Task: estimate the HSE06 result for the Fe_Ga–Cl_O pair in β-Ga₂O₃.
Answer: total magnetization for charge state q = +1 5 Bohr magnetons and total magnetization for charge state q = 0 4 Bohr magnetons